compound	space group	method	mean Bader charge (Ag) [e]	mean Bader charge (Au) [e]	mean Bader charge (Zn) [e]
Ag2Au7Zn2	No. 2	DFT (r2SCAN)	0.15	-0.22	0.63